At the DFT-PBEsol level, monoclinic MoRu<sub>6</sub> in C2/m (-1.6% (001) biaxial strain) shows an average volume per atom of 13 A^3/atom.
According to DFT-HSE06, Cu3PSSe3 in Cm has an average volume per atom of 20 A^3/atom.